Zn3Cd2MgO6 in #5 | PBE | calculated bandgap energy: 0.6 eV
Hf2SiGeO8 in #71 | HSE06@PBE | calculated bandgap energy: 3.3 eV
Ag4Na4SeSTe2 in #107 | PBEsol+D3 | calculated bandgap energy: 0.2 eV
Nb2W2MoS10 in Cm, sheet, 2 layers | r2SCAN+D3(BJ) | calculated bandgap energy: 0.0 eV